DFT results

At the DFT (LDA) level, CaIn2 [P63/mmc] shows a density of states within about 0.4 eV of the Fermi level of 0.169 states/eV per atom. According to r²SCAN+rVV10, cubic ZrIr2 [Fd-3m] has a density of states within about 0.4 eV of the Fermi level of 0.922 states/eV per atom. At the DFT-PBEsol level, Fe substituting for Rh (next to 12 Ir) in Ir7Rh3 [P-1] (1 in 9) shows a density of states within about 0.4 eV of the Fermi level of 1.067 states/eV per atom, a spin polarisation near the Fermi level of 2.64 %, a net spin moment of the cell of 1.785 μB and a largest spin moment on one atom of 2.136 μB. At the DFT (LDA) level, La replacing Ti (LaTi) (6-fold site) in ε-titanium(II) oxide (1 of 18 replaced) shows a density of states within about 0.4 eV of the Fermi level of 0.187 states/eV per atom. At the r²SCAN-L level, a neutral Ge vacancy defect (VGe) (site 1 of 5) in tetragonal ordered Sn0.1Ge0.9 [I-4m2] (30 atoms/cell) shows a density of states within about 0.4 eV of the Fermi level of 0.210 states/eV per atom. According to DFT-r2SCAN, a neutral Zn vacancy defect (VZn) (site 1 of 5) in tetragonal Ca2Zn7Ga [P-4m2] (30 atoms/cell) has a density of states within about 0.4 eV of the Fermi level of 0.401 states/eV per atom. At the DFT-r2SCAN level, neutral antisite In on the Ag sublattice (InAg) in hexagonal Zr5AgIn3 [P6_3/mcm] (36 atoms/cell) shows a density of states within about 0.4 eV of the Fermi level of 0.840 states/eV per atom. According to DFT-HSE06, a neutral Rh vacancy defect (VRh) (4-fold site) in hexagonal ScRh6As4 [P-6m2] (33 atoms/cell) has a density of states within about 0.4 eV of the Fermi level of 0.377 states/eV per atom.